Simulation summary

According to PET-OMAD-S (machine-learned potential), MgRh2In intermetallic (No. 225) has a shear modulus (Hill average) of 74.22 GPa, a Young's modulus (Hill average) of 190.2 GPa, an elastic constant C11 of 219.6 GPa, an elastic constant C12 of 107.9 GPa, an elastic constant C44 of 89.78 GPa and a Poisson's ratio (Hill average) of 0.281.

At the r²SCAN+SOC level, magnesium platinum palladium silicide (MgPtPdSi) (No. 216) shows a volume of 14.4 Å³/atom.

According to DFT (r2SCAN), Mo2RuIr5Al4 intermetallic (No. 139) has a lowest optical phonon at the zone centre (negative if imaginary) of 101.9 cm⁻¹.

According to hybrid DFT (HSE06), rubidium zinc indium bromide (RbZnInBr6) (No. 149) has a volume of 35.7 Å³/atom.